Relaxed structures from a DFT study of these cases:
- HfCl4 adsorbed on a full inhibitor layer of butylphosphonic acid (bound by BuPO3H2 → PC4H10O3* + ½ H2; 5.4 per nm²) on bare Co(0001)
- the reaction [C4H10O3P]* + HfCl4 → Cl* + [C4H10O3P]HfCl3* at a full inhibitor layer of butylphosphonic acid (bound by BuPO3H2 → PC4H10O3* + ½ H2; 5.4 per nm²) on bare Co(0001)
- HfCl4 adsorbed on a full inhibitor layer of butylphosphonic acid (bound by BuPO3H2 → PC4H10O3* + ½ H2; 5.4 per nm²), less one molecule per cell, on bare Co(0001)
- the reaction HfCl4 → HfCl3* + Cl* at a full inhibitor layer of butylphosphonic acid (bound by BuPO3H2 → PC4H10O3* + ½ H2; 5.4 per nm²), less one molecule per cell, on bare Co(0001)
- the reaction [C4H10O3P]* + HfCl4 → Cl* + [C4H10O3P]HfCl3* at a full inhibitor layer of butylphosphonic acid (bound by BuPO3H2 → PC4H10O3* + ½ H2; 5.4 per nm²), less one molecule per cell, on bare Co(0001)

They can include metastable forms and reference structures, such as a clean host or a free molecule. Learned potentials proposed many of the starting structures, and made any amorphous part.

A slab (C32Cl4Co112H80HfO24P8, net moment 203 μB), relaxed in r2SCAN+rVV10 with the first 56 atoms held:
261
Lattice="13.0347 0 0 -6.5174 11.2884 0 0 0 32.5" pbc="T T F"
Co 3.724 0.537 6
Co 10.242 0.537 6
Co -0.466 1.344 6
Co 6.052 1.344 6
Co 1.862 2.15 6
Co 8.38 2.15 6
Co 4.19 2.957 6
Co 10.707 2.957 6
Co 0 3.763 6
Co 6.517 3.763 6
Co 2.328 4.569 6
Co 8.845 4.569 6
Co -1.862 5.375 6
Co 4.655 5.375 6
Co 0.465 6.182 6
Co 6.983 6.182 6
Co -3.724 6.988 6
Co 2.793 6.988 6
Co -1.397 7.794 6
Co 5.121 7.794 6
Co 0.931 8.601 6
Co 7.448 8.601 6
Co -3.259 9.407 6
Co 3.259 9.407 6
Co -0.931 10.213 6
Co 5.586 10.213 6
Co -5.121 11.02 6
Co 1.397 11.02 6
Co 5.121 0.269 8.001
Co 11.638 0.269 8.001
Co 0.931 1.075 8.001
Co 7.448 1.075 8.001
Co 3.259 1.881 8.001
Co 9.776 1.881 8.001
Co -0.931 2.688 8.001
Co 5.586 2.688 8.001
Co 1.397 3.494 8.001
Co 7.914 3.494 8.001
Co 3.724 4.3 8.001
Co 10.242 4.3 8.001
Co -0.465 5.107 8.001
Co 6.052 5.107 8.001
Co 1.862 5.913 8.001
Co 8.38 5.913 8.001
Co -2.328 6.719 8.001
Co 4.19 6.719 8.001
Co 0 7.526 8.001
Co 6.517 7.526 8.001
Co -4.19 8.332 8.001
Co 2.328 8.332 8.001
Co -1.862 9.138 8.001
Co 4.655 9.138 8.001
Co 0.466 9.945 8.001
Co 6.983 9.945 8.001
Co -3.724 10.751 8.001
Co 2.793 10.751 8.001
Co 10.245 0.535 10.048
Co -0.42 1.323 10.049
Co 6.063 1.351 10.015
Co 8.377 2.188 10.015
Co 10.696 2.984 10.021
Co 0 3.782 10.016
Co 6.984 6.188 10.021
Co 2.793 6.969 10.047
Co -1.381 7.814 10.04
Co 0.965 8.603 9.998
Co 7.482 8.624 10.008
Co -0.887 10.232 9.996
Co 3.726 0.524 10.141
Co 1.873 2.133 10.064
Co 4.182 2.952 10.063
Co 6.518 3.769 10.051
Co 2.343 4.587 10.074
Co 8.846 4.596 10.073
Co -1.845 5.404 10.075
Co 4.649 5.364 10.074
Co 0.491 6.17 10.084
Co -3.706 7.01 10.065
Co 5.075 7.808 10.065
Co -3.235 9.462 10.066
Co 3.323 9.451 10.126
Co 5.637 10.155 10.144
Co 1.468 11.022 10.052
Co -5.094 11.015 10.233
Co 6.53 7.626 11.845
Co 5.209 0.241 11.946
Co 11.581 0.22 11.925
Co 7.535 1.068 11.914
Co 9.767 1.847 11.942
Co -0.97 2.716 11.88
Co 1.365 3.504 11.91
Co 0.029 7.561 11.915
Co 2.386 8.332 11.91
Co -4.163 8.422 11.943
Co -1.829 9.196 11.924
Co 0.5 9.91 11.902
Co 3.238 1.872 12.038
Co 5.596 2.676 11.961
Co 7.906 3.498 11.98
Co 3.667 4.223 12.03
Co 10.234 4.35 11.977
Co -0.442 5.108 12.021
Co 6.04 5.129 11.962
Co 8.339 5.993 11.979
Co 4.233 6.713 12.022
Co -2.299 6.77 12.005
Co 0.886 1.145 12.133
Co 1.882 5.969 12.093
Co 7.008 10.01 12.241
Co 2.742 10.677 12.281
Co 4.64 9.098 12.465
Co -3.652 10.854 12.526
O 11.119 1.847 13.431
O 5.289 5.906 13.695
O -2.915 9.264 13.68
Cl 6.255 1.2 13.759
O 10.231 4.323 13.929
O 8.256 5.961 13.984
O 3.306 0.927 14.077
O 0.459 1.467 14.136
O 7.97 3.488 14.129
O 3.578 4.116 14.122
O -2.234 6.913 14.102
O 7.34 9.614 14.146
O 1.751 6.37 14.159
O -0.497 5.234 14.347
H -1.246 5.969 14.354
O 4.957 8.766 14.38
H 7.054 3.585 14.522
P 8.917 4.703 14.546
O 2.618 10.792 14.454
P 12.062 1.472 14.6
P 4.662 4.992 14.743
H 7.339 6.839 14.694
P -2.287 8.31 14.711
H 2.332 3.976 14.818
H 1.939 8.048 14.771
H 4.126 11.111 14.764
O 11.591 0.047 15.031
O -0.782 8.631 14.983
P 6.341 8.851 15.026
P 0.865 5.519 15.052
O 5.779 3.997 15.266
O 1.434 4.097 15.312
O 6.86 7.418 15.372
H -0.483 9.481 15.403
P 3.624 0.88 15.56
H 5.312 3.148 15.607
O 2.108 8.556 15.593
P 2.066 10.117 15.698
H -1.201 3.523 15.793
H 1.454 0.252 16.005
H 10.533 2.353 15.975
C -1.413 2.477 16.006
H 3.511 6.68 15.968
H -4.129 7.691 15.991
O 0.603 10.507 16.046
O -2.056 10.947 16.022
O 4.594 1.99 16.128
C 4.232 5.899 16.211
C -3.262 8.319 16.202
H 1.688 1.95 16.279
C 9.157 4.826 16.312
H -3.626 9.341 16.289
H -3.074 5.567 16.378
H 5.174 6.411 16.425
C 2.115 0.969 16.497
H 0.019 7.182 16.5
Cl 7.998 1.91 16.64
H 9.61 3.879 16.595
C 0.628 6.29 16.652
C 6.443 9.494 16.714
H 6.006 10.484 16.76
H 1.616 6.666 16.926
H -5.517 9.623 16.861
H 4.053 10.004 16.899
Hf 5.991 0.673 17.109
H 7.146 4.571 17.09
H 7.767 6.205 17.222
C 3.065 10.374 17.157
H 9.673 0.158 17.318
H 2.859 4.586 17.274
C 8.042 5.153 17.306
H 12.252 0.931 17.391
C -0.893 2.019 17.368
C 3.843 5.04 17.418
H 0.101 2.429 17.529
H 4.547 4.212 17.532
H -2.353 6.854 17.53
C -2.588 7.922 17.513
H -0.943 5.124 17.586
H -1.645 8.456 17.621
H 4.88 8.324 17.663
C 0.085 5.439 17.795
C 5.915 8.621 17.849
H 0.675 4.522 17.897
H 6.487 7.692 17.905
C 2.244 0.705 18
H 3.067 0.009 18.195
H 1.483 9.315 18.238
H 1.339 0.186 18.333
H 10.239 1.986 18.376
C 2.503 9.667 18.408
C 11.232 2.425 18.523
H -1.954 3.507 18.507
H -4.477 7.798 18.52
H 3.316 2.489 18.55
H 3.207 6.735 18.579
H 3.097 8.772 18.604
C 8.511 4.826 18.722
C 3.866 5.867 18.697
C -3.503 8.268 18.687
H -3.678 9.347 18.666
H 1.583 2.607 18.763
H 8.619 3.74 18.802
H 4.873 6.271 18.829
C 2.438 1.934 18.878
Cl 5.841 2.286 18.932
H 9.508 5.253 18.879
Cl -0.82 10.389 18.885
H -0.467 7.137 18.995
C 0.132 6.23 19.102
H 5.435 10.308 19.063
C 6.005 9.379 19.17
H 1.158 6.572 19.269
H 7.045 9.683 19.334
H 8.404 0.149 19.467
H 6.568 4.898 19.663
C 2.506 10.552 19.652
H 2.474 4.659 19.837
C 7.564 5.322 19.8
H 7.483 6.409 19.778
H 3.52 10.923 19.834
H 11.935 0.928 19.929
C 11.787 2.009 19.877
C 3.474 5.084 19.939
H -0.282 2.476 20.071
H 4.165 4.257 20.112
H -2.826 6.804 20.146
C -2.981 7.88 20.061
H -1.347 5.045 20.168
H 4.484 8.261 20.241
C 2.595 1.537 20.338
C -0.337 5.437 20.311
H -2.036 8.377 20.281
C 5.505 8.614 20.386
H 3.492 0.928 20.472
H 0.319 4.585 20.504
H 6.124 7.74 20.595
H 1.734 0.955 20.68
H 11.111 2.291 20.687
H 0.973 9.469 20.728
H 7.91 5.036 20.796
H 3.477 5.723 20.825
H -3.695 8.169 20.836
C 1.994 9.82 20.884
H 2.688 2.41 20.987
H 2.615 8.953 21.117
H -0.346 6.058 21.208
H 5.513 9.247 21.276
H 1.991 10.473 21.759

A slab (C32Co112H80O24P8, net moment 203 μB), relaxed in r2SCAN+rVV10 with the first 56 atoms held:
256
Lattice="13.0347 0 0 -6.5174 11.2884 0 0 0 27.5" pbc="T T F"
Co 3.724 0.537 6
Co 10.242 0.537 6
Co -0.466 1.344 6
Co 6.052 1.344 6
Co 1.862 2.15 6
Co 8.38 2.15 6
Co 4.19 2.957 6
Co 10.707 2.957 6
Co 0 3.763 6
Co 6.517 3.763 6
Co 2.328 4.569 6
Co 8.845 4.569 6
Co -1.862 5.375 6
Co 4.655 5.375 6
Co 0.465 6.182 6
Co 6.983 6.182 6
Co -3.724 6.988 6
Co 2.793 6.988 6
Co -1.397 7.794 6
Co 5.121 7.794 6
Co 0.931 8.601 6
Co 7.448 8.601 6
Co -3.259 9.407 6
Co 3.259 9.407 6
Co -0.931 10.213 6
Co 5.586 10.213 6
Co -5.121 11.02 6
Co 1.397 11.02 6
Co 5.121 0.269 8.001
Co 11.638 0.269 8.001
Co 0.931 1.075 8.001
Co 7.448 1.075 8.001
Co 3.259 1.881 8.001
Co 9.776 1.881 8.001
Co -0.931 2.688 8.001
Co 5.586 2.688 8.001
Co 1.397 3.494 8.001
Co 7.914 3.494 8.001
Co 3.724 4.3 8.001
Co 10.242 4.3 8.001
Co -0.465 5.107 8.001
Co 6.052 5.107 8.001
Co 1.862 5.913 8.001
Co 8.38 5.913 8.001
Co -2.328 6.719 8.001
Co 4.19 6.719 8.001
Co 0 7.526 8.001
Co 6.517 7.526 8.001
Co -4.19 8.332 8.001
Co 2.328 8.332 8.001
Co -1.862 9.138 8.001
Co 4.655 9.138 8.001
Co 0.466 9.945 8.001
Co 6.983 9.945 8.001
Co -3.724 10.751 8.001
Co 2.793 10.751 8.001
Co 10.26 0.538 10.014
Co -0.408 1.34 10.034
Co 6.048 1.342 10.044
Co 8.382 2.153 10.03
Co 10.712 2.978 10.028
Co 0.015 3.791 10.014
Co 6.53 3.776 10.038
Co 6.998 6.187 10.024
Co -1.403 7.801 10.029
Co 5.094 7.801 10.035
Co 0.933 8.628 10.009
Co 7.48 8.636 10.012
Co 3.735 0.535 10.14
Co 1.877 2.134 10.062
Co 4.177 2.984 10.066
Co 2.358 4.603 10.099
Co 8.856 4.576 10.081
Co -1.849 5.385 10.086
Co 4.662 5.373 10.064
Co 0.483 6.178 10.077
Co -3.719 6.994 10.071
Co 2.787 6.976 10.054
Co 3.308 9.416 10.055
Co -3.241 9.459 10.069
Co -0.902 10.239 10.08
Co 5.622 10.168 10.125
Co 1.432 11.004 10.07
Co -5.104 11.016 10.201
Co 6.536 7.613 11.829
Co 11.674 0.289 11.898
Co 7.463 1.055 11.939
Co 9.804 1.863 11.924
Co -0.929 2.72 11.892
Co 5.603 2.709 11.907
Co 1.378 3.513 11.908
Co 0.003 7.572 11.91
Co 2.318 8.354 11.888
Co -1.81 9.133 11.938
Co 3.272 1.917 12.029
Co 7.895 3.419 11.98
Co 10.22 4.302 12.007
Co -0.453 5.106 12.03
Co 6.074 5.136 11.968
Co 8.324 5.917 12.008
Co -2.329 6.713 12
Co 4.18 6.773 11.986
Co -4.187 8.344 11.958
Co 2.854 10.738 11.985
Co 5.179 0.332 12.085
Co 0.964 1.123 12.127
Co 3.666 4.256 12.121
Co 1.832 5.992 12.094
Co 0.462 9.958 12.065
Co 6.989 10.004 12.222
Co 4.637 9.124 12.272
Co -3.682 10.79 12.26
O 11.249 1.752 13.434
O 4.964 5.754 13.54
O -3.09 9.135 13.557
O 3.948 0.714 13.756
O 0.463 10.757 13.934
O 10.172 4.15 13.975
O 8.12 5.691 14.02
O 2.96 10.897 13.993
O 0.598 1.362 14.147
O -2.449 6.779 14.109
O 7.239 9.434 14.097
O 3.483 3.899 14.24
O 1.692 6.5 14.153
O 4.808 8.698 14.21
O 7.915 3.205 14.284
O -0.547 5.314 14.349
H -1.364 5.981 14.349
P 12.199 1.392 14.604
H 6.964 3.464 14.562
P 8.841 4.469 14.59
H 7.17 6.657 14.614
P 4.593 4.847 14.745
P -2.509 8.201 14.652
H 1.771 8.334 14.747
H 4.279 11.036 14.677
P 1.703 10.548 14.793
H 2.269 4.038 14.864
P 6.164 8.711 14.91
O -1.043 8.581 14.986
O 11.683 0.009 15.116
P 0.804 5.655 15.05
O 5.789 4.042 15.208
O 6.627 7.242 15.23
P 4.237 0.673 15.294
H -1.129 9.584 15.321
H 5.382 2.634 15.447
O 1.384 4.261 15.391
O 1.802 9.085 15.379
H 1.954 0.498 15.662
O 5.386 1.653 15.679
H -1.027 3.494 15.727
O -1.835 10.636 15.83
H 7.802 1.241 15.944
H 3.337 6.545 15.863
C -1.174 2.451 15.997
H -4.35 7.567 15.961
H -4.04 9.288 16.045
H 2.465 2.112 16.054
H 10.785 2.293 16.129
C -3.562 8.309 16.101
C 2.731 1.061 16.186
C 4.121 5.845 16.151
C 8.224 0.283 16.263
H 5.02 6.436 16.324
C 9.079 4.615 16.365
H -0.066 7.375 16.423
H 9.28 0.458 16.502
H 9.744 5.478 16.485
H 9.678 3.742 16.634
C 0.548 6.495 16.616
C 6.147 9.295 16.632
H 6.634 10.27 16.659
H 1.535 6.882 16.888
H 4.218 10.181 17.014
H 7.192 3.892 17.123
H 7.331 5.634 17.141
H 6.807 8.594 17.146
H 4.233 8.445 17.204
H -0.06 10.788 17.215
H -0.218 0.968 17.253
C -0.434 2.041 17.27
H 0.533 2.55 17.302
H 2.855 4.508 17.292
C 7.891 4.709 17.317
C 3.801 5.043 17.41
C 4.821 9.349 17.383
H -1.028 5.329 17.53
H -2.405 7.151 17.528
C -2.887 8.134 17.458
C 0.972 11.029 17.483
H 4.575 4.282 17.561
H -2.093 8.88 17.569
C 2.787 0.655 17.664
H -3.263 10.958 17.745
C -0.01 5.664 17.767
H 1.447 10.098 17.81
H 0.585 4.755 17.903
H 1.76 0.542 18.029
H 6.929 1.641 18.299
H 4.565 1.697 18.293
H 10.885 1.734 18.521
C -1.233 2.338 18.534
H 3.087 2.624 18.459
H -1.557 3.383 18.53
H 3.015 6.744 18.464
H 8.362 7.517 18.494
H -4.41 9.245 18.482
C 7.481 0.751 18.623
C 3.512 1.624 18.587
C 3.736 5.938 18.642
C -3.897 8.285 18.594
H 8.505 1.088 18.832
C 8.361 4.632 18.766
H 4.704 6.434 18.775
H 8.873 3.675 18.919
H -0.613 7.379 18.917
C 5.076 9.515 18.878
H 9.111 5.411 18.952
H 5.73 10.382 19.029
C -0.025 6.468 19.065
H 5.64 8.65 19.247
H 0.994 6.804 19.285
H 3.252 10.574 19.359
H 6.461 3.994 19.58
H 3.141 8.83 19.575
H 6.724 5.737 19.66
C 3.803 9.692 19.691
H -0.661 11.079 19.671
C -0.441 2.049 19.8
H 0.479 2.639 19.822
H 2.395 4.682 19.793
C 7.216 4.765 19.758
C 6.856 0.174 19.885
H -0.151 0.997 19.853
C 3.36 5.183 19.908
C 3.393 1.209 20.048
C -3.267 8.207 19.976
H 4.101 4.415 20.14
H -1.572 5.305 20.051
H -2.476 8.954 20.087
H 3.744 0.185 20.198
H -2.819 7.228 20.156
C -0.565 5.683 20.25
H 0.934 10.63 20.27
H 2.353 1.246 20.379
H 0.066 4.821 20.474
H 6.765 0.919 20.677
H 3.976 1.857 20.705
H -1.012 2.284 20.701
H 7.559 4.668 20.79
H 3.288 5.851 20.769
H -4.005 8.385 20.76
H 4.014 9.811 20.756
H -0.614 6.303 21.148

A slab (C28Cl4Co112H70HfO21P7, net moment 201.9 μB), relaxed in r2SCAN+rVV10 with the first 56 atoms held:
243
Lattice="13.0347 0 0 -6.5174 11.2884 0 0 0 32.5" pbc="T T F"
Co 3.724 0.537 6
Co 10.242 0.537 6
Co -0.466 1.344 6
Co 6.052 1.344 6
Co 1.862 2.15 6
Co 8.38 2.15 6
Co 4.19 2.957 6
Co 10.707 2.957 6
Co 0 3.763 6
Co 6.517 3.763 6
Co 2.328 4.569 6
Co 8.845 4.569 6
Co -1.862 5.375 6
Co 4.655 5.375 6
Co 0.465 6.182 6
Co 6.983 6.182 6
Co -3.724 6.988 6
Co 2.793 6.988 6
Co -1.397 7.794 6
Co 5.121 7.794 6
Co 0.931 8.601 6
Co 7.448 8.601 6
Co -3.259 9.407 6
Co 3.259 9.407 6
Co -0.931 10.213 6
Co 5.586 10.213 6
Co -5.121 11.02 6
Co 1.397 11.02 6
Co 5.121 0.269 8.001
Co 11.638 0.269 8.001
Co 0.931 1.075 8.001
Co 7.448 1.075 8.001
Co 3.259 1.881 8.001
Co 9.776 1.881 8.001
Co -0.931 2.688 8.001
Co 5.586 2.688 8.001
Co 1.397 3.494 8.001
Co 7.914 3.494 8.001
Co 3.724 4.3 8.001
Co 10.242 4.3 8.001
Co -0.465 5.107 8.001
Co 6.052 5.107 8.001
Co 1.862 5.913 8.001
Co 8.38 5.913 8.001
Co -2.328 6.719 8.001
Co 4.19 6.719 8.001
Co 0 7.526 8.001
Co 6.517 7.526 8.001
Co -4.19 8.332 8.001
Co 2.328 8.332 8.001
Co -1.862 9.138 8.001
Co 4.655 9.138 8.001
Co 0.466 9.945 8.001
Co 6.983 9.945 8.001
Co -3.724 10.751 8.001
Co 2.793 10.751 8.001
Co 10.255 0.542 10.026
Co -0.463 1.37 10.029
Co 6.07 1.356 10.041
Co 1.874 2.182 10.043
Co 2.807 6.99 10.033
Co -1.384 7.807 10.022
Co 5.13 7.82 10.039
Co 7.473 8.628 10.034
Co -3.235 9.441 10.036
Co 3.737 0.534 10.067
Co 8.382 2.181 10.054
Co 4.202 2.989 10.05
Co 10.731 2.979 10.059
Co 0.021 3.776 10.135
Co 6.542 3.783 10.079
Co 2.342 4.568 10.098
Co 8.851 4.577 10.111
Co -1.833 5.381 10.077
Co 4.677 5.362 10.081
Co 0.465 6.174 10.075
Co 7.007 6.178 10.052
Co -3.716 6.993 10.051
Co 0.943 8.628 10.057
Co 3.286 9.414 10.059
Co -0.897 10.236 10.061
Co 5.612 10.202 10.086
Co -5.1 11.011 10.077
Co 1.404 11.015 10.085
Co 11.667 0.254 11.915
Co 0.936 1.079 11.887
Co 3.268 1.907 11.918
Co 9.785 1.892 11.92
Co 5.582 2.694 11.939
Co 4.229 6.736 11.911
Co -2.296 6.777 11.949
Co 6.577 7.534 11.886
Co -4.16 8.37 11.929
Co -1.864 9.158 11.928
Co 5.164 0.325 11.99
Co 7.516 1.083 11.989
Co 10.254 4.335 12.005
Co 6.092 5.171 12.049
Co 1.878 5.964 11.965
Co 0.009 7.566 11.963
Co 2.324 8.34 11.956
Co 2.837 10.78 11.975
Co -0.97 2.651 12.063
Co 1.392 3.473 12.108
Co 7.873 3.482 12.068
Co 3.71 4.332 12.087
Co -0.479 5.1 12.096
Co 8.459 5.959 12.073
Co 4.626 9.109 12.088
Co 6.989 9.939 12.084
Co 0.435 9.955 12.078
Co -3.716 10.781 12.086
O 1.262 7.176 13.571
O 8.763 0.535 13.653
O 9.561 5.259 13.745
O 5.083 1.019 13.866
O 5.931 5.686 14.041
O 6.872 10.022 14.027
O -1.014 2.259 14.088
O 1.394 3.051 14.064
O 3.664 4.545 14.133
O -0.475 5.424 14.1
O 0.53 10.052 14.148
O -3.759 11.285 14.055
O 7.906 3.419 14.155
O 4.634 8.837 14.174
H 10.847 2.897 14.734
P 0.579 6.337 14.69
H 6.41 6.995 14.707
P 1.659 10.895 14.741
P 4.091 0.265 14.75
H 1.393 0.503 14.826
H 6.58 3.396 14.811
P 9.029 4.251 14.784
H 3.444 9.511 14.802
H -0.868 10.073 14.802
P 0.298 2.407 14.889
P 4.963 4.831 14.874
H 2.357 5.067 14.888
P 5.977 9.145 14.871
O 6.703 7.8 15.239
O -1.791 10.183 15.201
O 10.148 3.334 15.345
O 5.677 3.503 15.282
O 0.78 1.016 15.425
O 2.757 9.999 15.383
O 1.707 5.58 15.465
H -0.925 7.966 15.491
H 6.843 1.262 15.745
H 3.186 2.068 15.917
C -0.085 7.429 15.936
H 7.718 5.822 15.994
C 7.636 0.608 16.117
H 3.96 6.539 16.132
H 0.702 8.163 16.142
C 3.797 1.217 16.236
H -0.66 4.128 16.169
H 5.175 10.889 16.196
C 8.505 5.117 16.264
H 8.49 1.251 16.36
C -0.073 3.249 16.43
C 4.598 5.691 16.4
C 5.687 9.954 16.441
H 4.76 1.636 16.535
H 9.366 5.728 16.561
H 0.873 3.609 16.844
H 5.538 6.109 16.769
H 6.666 10.243 16.833
H 11.337 1.927 16.982
H -1.39 6.097 17.022
H 4.019 8.697 17.025
H 7.208 3.608 17.102
H 3.073 4.309 17.067
H -0.221 10.51 17.095
H -4.263 11.224 17.054
C -0.512 6.721 17.222
C 0.668 11.099 17.342
C 3.144 0.471 17.396
C -0.824 2.39 17.45
C 8.07 4.204 17.415
C 3.935 4.84 17.48
C 4.897 9.163 17.481
H 8.873 3.497 17.647
H 0.279 6.043 17.558
H 1.45 10.386 17.625
H -0.183 1.571 17.79
H 4.638 4.073 17.822
H -2.683 11.002 17.783
H 5.518 8.351 17.877
H -1.608 8.4 18.006
H 2.115 2.223 18.06
H 6.146 1.474 18.22
H 3.844 10.887 18.183
H -1.93 4.031 18.273
H 2.805 6.476 18.269
C -0.829 7.706 18.34
H 6.979 5.769 18.413
C 6.88 0.719 18.526
C 2.752 1.448 18.497
H 0.06 8.316 18.537
C -1.285 3.224 18.639
C 4.437 10.071 18.615
C 7.705 4.989 18.671
C 3.479 5.699 18.651
H 7.785 1.276 18.793
Cl -4.461 8.584 18.834
H 3.649 1.964 18.861
H 8.592 5.518 19.037
H -0.418 3.717 19.096
H 4.345 6.228 19.068
H 5.312 10.546 19.076
H 2.724 8.9 19.241
H 1.135 0.264 19.322
H 10.131 1.92 19.255
H 6.257 3.56 19.423
H 1.898 4.394 19.352
H -2.175 6.424 19.463
H -1.076 10.705 19.493
C -1.258 7 19.618
C 2.021 0.806 19.664
C 11.009 2.408 19.689
C 2.782 4.905 19.746
C 3.622 9.349 19.676
C -0.159 11.248 19.736
C 7.138 4.104 19.773
H -0.488 6.301 19.957
H 11.648 1.621 20.1
H 7.872 3.364 20.101
H 4.199 8.544 20.139
H 0.571 10.513 20.087
H 2.684 0.103 20.181
H 3.443 4.142 20.164
H 1.7 1.544 20.402
H -1.43 7.71 20.431
H 10.67 3.032 20.518
H 3.307 10.029 20.47
H 6.136 0.632 20.568
H 6.844 4.69 20.645
H 2.457 5.552 20.564
Hf -4.474 8.763 21.136
Cl 6.63 9.814 21.823
Cl 8.512 6.634 22.001
Cl -2.627 9.788 22.073
